compound	system	functional	remark	initial-state Ga 1s binding-energy shift (relative to its element's mean in the defect-free film) [eV]	initial-state Ga 1s binding-energy shift (relative to the same atom without the defect) [eV]
amorphous InGaZnO4 of low density (5.53 g/cm³)	Ga atom (bonded to 4 O; 3.52 Å from the defect) at an O vacancy holding two H (charge +2; as one H on metal and a hydroxyl; the missing O was bonded to 1 In and 2 Ga; nearest metals Ga at 1.7 Å, In at 2.2 Å, Ga at 2.5 Å, Zn at 3.0 Å and Ga at 3.5 Å)	r2SCAN meta-GGA	not checked against measurements; a learned potential made the glass; without the cell's charged background, about 0.2 eV higher per unit of positive charge; with the core hole its sign may differ	-0.23	0.07
amorphous indium gallium oxide with an atomic In:Ga ratio of 1:1	Ga atom (with a share of the trapped electrons; neighbours O at 1.82, 1.86 and 1.90 Å; nearest metal In at 2.60 Å; 4.5 Å from the defect) at interstitial H (charge -1; as a hydroxyl; nearest metals Ga at 2.5 Å, In at 2.6 Å, In at 2.8 Å, In at 2.9 Å and In at 3.0 Å)	r2SCAN meta-GGA	not checked against measurements; a learned potential made the glass; metals trap two of the electrons, and in HSE06 such forms are almost never as stable as charge +1; includes a lasting rearrangement of the glass; without the cell's charged background, about 0.2 eV higher per unit of positive charge; with the core hole its sign may differ	-0.25	-0.42
Ga<sub>2</sub>O<sub>3</sub> with an amorphous structure	Ga atom (bonded to 5 O; 3.40 Å from the defect) at interstitial H (charge -1; as a hydroxyl; nearest metals Ga at 2.4 Å, Ga at 2.4 Å, Ga at 2.8 Å, Ga at 3.2 Å and Ga at 3.4 Å)	r2SCAN meta-GGA	not checked against measurements; a learned potential made the glass; metals trap two of the electrons, and in HSE06 such forms are almost never as stable as charge +1; includes a lasting rearrangement of the glass; without the cell's charged background, about 0.2 eV higher per unit of positive charge; with the core hole its sign may differ	-0.06	-0.14
amorphous multicomponent oxide with In, Ga and Zn cations in a mole ratio of 1:2:1	Ga atom (bonded to 4 O; 2.75 Å from the defect) at interstitial H (charge -1; as a hydroxyl; nearest metals Ga at 2.4 Å, Zn at 2.5 Å, Zn at 2.5 Å, In at 2.6 Å and Ga at 2.8 Å)	r2SCAN meta-GGA	not checked against measurements; a learned potential made the glass; metals trap two of the electrons, and in HSE06 such forms are almost never as stable as charge +1; without the cell's charged background, about 0.2 eV higher per unit of positive charge; with the core hole its sign may differ	-0.07	0.00
amorphous In-Ga-Zn oxide (In:Ga:Zn = 3:1:2)	Ga atom (bonded to 4 O; 3.48 Å from the defect) at interstitial H (charge +1; as a hydroxyl; nearest metals Zn at 2.3 Å, Zn at 2.4 Å, In at 2.6 Å, In at 2.6 Å and In at 2.8 Å)	r2SCAN meta-GGA	not checked against measurements; a learned potential made the glass; without the cell's charged background, about 0.2 eV higher per unit of positive charge; with the core hole its sign may differ	-0.05	-0.12
amorphous In-Ga-Zn oxide (In:Ga:Zn = 1:4:1)	Ga atom (bonded to 5 O; 3.29 Å from the defect) at interstitial H (charge -1; as a hydroxyl; nearest metals Ga at 2.4 Å, In at 2.4 Å, Ga at 2.6 Å, Ga at 2.7 Å and Ga at 3.3 Å)	r2SCAN meta-GGA	not checked against measurements; a learned potential made the glass; metals trap two of the electrons, and in HSE06 such forms are almost never as stable as charge +1; includes a lasting rearrangement of the glass; without the cell's charged background, about 0.2 eV higher per unit of positive charge; with the core hole its sign may differ	-0.28	0.06
amorphous In-Ga-Zn oxide (In:Ga:Zn = 2:2:1)	Ga atom (neighbours O at 1.86, 1.87 and 1.88 Å; H at 1.57 Å; nearest metal Zn at 3.14 Å; 1.57 Å from the defect) at interstitial H (charge -1; as H on metal; nearest metals Ga at 1.6 Å, Ga at 2.4 Å, Zn at 2.5 Å, Zn at 3.0 Å and In at 3.5 Å)	r2SCAN meta-GGA	not checked against measurements; a learned potential made the glass; usually not the lowest form at this charge; includes a lasting rearrangement of the glass; without the cell's charged background, about 0.2 eV higher per unit of positive charge; with the core hole its sign may differ	0.46	0.12
amorphous gallium zinc oxide with an atomic Ga:Zn ratio of 1:1	Ga atom (bonded to 4 O; 3.53 Å from the defect) at interstitial H (charge -1; as a hydroxyl; nearest metals Zn at 2.3 Å, Ga at 2.3 Å, Ga at 2.5 Å, Ga at 3.2 Å and Zn at 3.3 Å)	r2SCAN meta-GGA	not checked against measurements; a learned potential made the glass; it may ionize in a larger cell; metals trap two of the electrons, and in HSE06 such forms are almost never as stable as charge +1; includes a lasting rearrangement of the glass; without the cell's charged background, about 0.2 eV higher per unit of positive charge; with the core hole its sign may differ	-0.23	0.09
amorphous multicomponent oxide with In, Ga and Zn cations in a mole ratio of 4:1:1	Ga atom (bonded to 4 O; to 5 O without the defect; 2.31 Å from the defect) at an O vacancy (charge +2; the missing O was bonded to 2 In, 1 Ga and 1 Zn; nearest metals Ga at 2.3 Å, In at 2.3 Å, In at 2.5 Å, Zn at 2.7 Å and In at 3.6 Å)	r2SCAN meta-GGA	not checked against measurements; a learned potential made the glass; includes a lasting rearrangement of the glass; without the cell's charged background, about 0.2 eV higher per unit of positive charge; with the core hole its sign may differ	0.01	0.13
amorphous multicomponent oxide with In, Ga and Zn cations in a mole ratio of 5:1:6	Ga atom (bonded to 4 O; to 5 O without the defect; 3.85 Å from the defect) at an O vacancy (charge 0; the missing O was bonded to 1 In and 3 Zn; nearest metals In at 1.5 Å, Zn at 1.5 Å, Zn at 2.4 Å, Zn at 2.9 Å and In at 3.5 Å)	r2SCAN meta-GGA	not checked against measurements; a learned potential made the glass; it may ionize in a larger cell; with the core hole its sign may differ	0.04	0.00
amorphous gallium zinc oxide with an atomic Ga:Zn ratio of 2:1	Ga atom (bonded to 5 O; 3.89 Å from the defect) at an O vacancy holding one H (charge -1; as H on metal; the missing O was bonded to 3 Ga; nearest metals Ga at 1.9 Å, Ga at 1.9 Å, Ga at 2.3 Å, Zn at 3.2 Å and Ga at 3.3 Å)	r2SCAN meta-GGA	not checked against measurements; a learned potential made the glass; metals trap two of the electrons, and in HSE06 such forms are almost never as stable as charge +1; without the cell's charged background, about 0.2 eV higher per unit of positive charge; with the core hole its sign may differ	0.24	0.29
amorphous multicomponent oxide with In, Ga and Zn cations in a mole ratio of 2:1:1	Ga atom (bonded to 4 O; 3.86 Å from the defect) at interstitial H (charge -1; as H on metal; nearest metals In at 1.8 Å, Zn at 2.0 Å, In at 2.8 Å, In at 2.9 Å and Ga at 2.9 Å)	r2SCAN meta-GGA	not checked against measurements; a learned potential made the glass; usually not the lowest form at this charge; without the cell's charged background, about 0.2 eV higher per unit of positive charge; with the core hole its sign may differ	0.22	-0.14
amorphous multicomponent oxide with In, Ga and Zn cations in a mole ratio of 1:1:2	Ga atom (neighbours O at 1.81, 1.88 and 1.88 Å; H at 1.56 Å; nearest metal Zn at 2.71 Å; 1.56 Å from the defect) at interstitial H (charge -1; as H on metal; nearest metals Ga at 1.6 Å, Zn at 1.9 Å, Zn at 2.3 Å, In at 3.0 Å and Zn at 3.2 Å)	r2SCAN meta-GGA	not checked against measurements; a learned potential made the glass; usually not the lowest form at this charge; includes a lasting rearrangement of the glass; without the cell's charged background, about 0.2 eV higher per unit of positive charge; with the core hole its sign may differ	0.36	-0.19
amorphous multicomponent oxide with In, Ga and Zn cations in a mole ratio of 1:3:6	Ga atom (bonded to 5 O; 3.55 Å from the defect) at interstitial H (charge +1; as a hydroxyl; nearest metals Zn at 2.5 Å, In at 2.5 Å, Zn at 2.8 Å, In at 2.8 Å and Zn at 2.8 Å)	r2SCAN meta-GGA	not checked against measurements; a learned potential made the glass; without the cell's charged background, about 0.2 eV higher per unit of positive charge; with the core hole its sign may differ	-0.47	-0.05
amorphous gallium zinc oxide with an atomic Ga:Zn ratio of 5:1	Ga atom (bonded to 4 O; 2.46 Å from the defect) at interstitial H (charge +1; as a hydroxyl; nearest metals Ga at 2.5 Å, Ga at 2.5 Å, Zn at 2.6 Å, Zn at 2.9 Å and Ga at 3.1 Å)	r2SCAN meta-GGA	not checked against measurements; a learned potential made the glass; without the cell's charged background, about 0.2 eV higher per unit of positive charge; with the core hole its sign may differ	0.49	0.48
amorphous multicomponent oxide with In, Ga and Zn cations in a mole ratio of 4:2:3	Ga atom (bonded to 5 O; to 4 O without the defect; 3.23 Å from the defect) at an O vacancy holding one H (charge -1; as H on metal; the missing O was bonded to 3 In and 1 Zn; nearest metals In at 2.2 Å, In at 2.2 Å, Zn at 2.3 Å, In at 2.3 Å and Ga at 3.2 Å)	r2SCAN meta-GGA	not checked against measurements; a learned potential made the glass; it may ionize in a larger cell; metals trap two of the electrons, and in HSE06 such forms are almost never as stable as charge +1; without the cell's charged background, about 0.2 eV higher per unit of positive charge; with the core hole its sign may differ	-0.16	-0.16
amorphous Ga-Zn oxide (Ga:Zn = 1:5)	Ga atom (bonded to 4 O; 3.62 Å from the defect) at interstitial H (charge +1; as a hydroxyl; nearest metals Zn at 2.4 Å, Zn at 2.4 Å, Zn at 2.6 Å, Zn at 2.8 Å and Zn at 2.8 Å)	r2SCAN meta-GGA	not checked against measurements; a learned potential made the glass; includes a lasting rearrangement of the glass; without the cell's charged background, about 0.2 eV higher per unit of positive charge; with the core hole its sign may differ	-0.35	-0.03
amorphous In-Ga-Zn oxide (In:Ga:Zn = 3:1:1)	Ga atom (bonded to 4 O; 2.40 Å from the defect) at interstitial H (charge +1; as a hydroxyl; nearest metals Ga at 2.4 Å, Zn at 2.7 Å, Zn at 2.8 Å, Zn at 2.9 Å and Ga at 3.0 Å)	r2SCAN meta-GGA	not checked against measurements; a learned potential made the glass; without the cell's charged background, about 0.2 eV higher per unit of positive charge; with the core hole its sign may differ	0.17	0.20
amorphous gallium zinc oxide with an atomic Ga:Zn ratio of 1:2	Ga atom (neighbours O at 1.83, 1.84 and 1.84 Å; H at 1.68 Å; nearest metal Zn at 3.01 Å; 1.68 Å from the defect) at an O vacancy holding one H (charge -1; as H on metal; the missing O was bonded to 2 Ga and 1 Zn; nearest metals Zn at 1.6 Å, Ga at 1.8 Å, Zn at 3.0 Å, Ga at 3.2 Å and Zn at 3.3 Å)	r2SCAN meta-GGA	not checked against measurements; a learned potential made the glass; metals trap two of the electrons, and in HSE06 such forms are almost never as stable as charge +1; without the cell's charged background, about 0.2 eV higher per unit of positive charge; with the core hole its sign may differ	0.84	0.51
amorphous multicomponent oxide with In, Ga and Zn cations in a mole ratio of 3:2:1	Ga atom (neighbours O at 1.85, 1.85 and 1.89 Å; H at 1.60 Å; nearest metal Ga at 3.03 Å; 1.6 Å from the defect) at an O vacancy holding one H (charge +1; as H on metal; the missing O was bonded to 2 In, 1 Ga and 1 Zn; nearest metals Ga at 1.9 Å, Zn at 2.5 Å, In at 2.7 Å, In at 3.1 Å and In at 3.6 Å)	r2SCAN meta-GGA	not checked against measurements; a learned potential made the glass; without the cell's charged background, about 0.2 eV higher per unit of positive charge; with the core hole its sign may differ	0.04	0.12